DFT results

## clean GaSb(110), reaction AsH2C(CH3)3(g) → AsHC(CH3)3* + H* (dissociative adsorption; AsHC(CH3)3 goes to the Ga atom and H to the Sb atom) at two bonded surface atoms (bare Ga and bare Sb), 1.58 nm² cell
ωB97M-V//r2SCAN+rVV10 results
remark: r2SCAN+rVV10 missed its lab check on barriers
activation barrier (from the adsorbed state): 1.60 eV
transition-state energy (relative to the separated reactants): 0.56 eV
reverse barrier: 1.29 eV